Computed values

| Formula | Symmetry | Theory | Mn–neighbour distance averaged over the 7 closest atoms [Å] | V–neighbour distance averaged over the 7 closest atoms [Å] |
|---|---|---|---|---|
| MnV5B8 | C2 | r2SCAN | 2.212 | 2.248 |